- amorphous GaZnO_x (Ga/Zn = 1/1), O atom (bonded to 1 Ga and 3 Zn; 3.57 Å from the defect) at an O vacancy holding one H (charge -1; as H on metal; the missing O was bonded to 1 Ga and 3 Zn; nearest metals Zn at 1.7 Å, Zn at 1.9 Å, Ga at 2.2 Å, Zn at 2.6 Å and Ga at 3.2 Å): LAK on r²SCAN geometries (remark: such values missed their lab check; a learned potential made the glass; metals trap two of the electrons) C_Q(¹⁷O) 4.02 MHz
- amorphous In-Ga-Zn oxide (In:Ga:Zn = 1:1:2), Zn atom (bonded to 4 O; 3.43 Å from the defect) at an O vacancy (charge 0; the missing O was bonded to 2 In and 2 Zn; nearest metals Zn at 1.6 Å, In at 1.9 Å, In at 2.4 Å, Zn at 2.6 Å and Ga at 3.3 Å): HSE06 on r²SCAN geometries (remark: such values missed their lab check; a learned potential made the glass) nuclear quadrupole coupling constant C_Q of ⁶⁷Zn -24.9 MHz